Calculated properties

H-saturated Ge(110) (one H bonded to each top Ge atom) after 2.9 HCl per nm² have been adsorbed, A = 1.36 nm² per surface cell / r²SCAN+rVV10 (remark: a rebuilt layer, which a real surface needn't reach; from a provisional projection) / mean Cl-Ge ICOHP for added Cl bonded to 1 Ge -5.94 eV / ⟨ICOBI⟩(Cl–Ge), added Cl, CN_Ge = 1 0.84